Calculated properties

formula	case	method	remark	(+3/0) CTL above the VBM [eV]	pressure derivative of the (+3/0) level position above the valence-band maximum [meV/GPa]	linear pressure coefficient of E_CBM − ε(+3/0) [meV/GPa]
cubic Sc2O3	N–H defect pair (N_O–H_i), ground-state configuration in each charge state	DFT-r2SCAN	the pair may not be bound; not checked against measurements	0.57	-14	22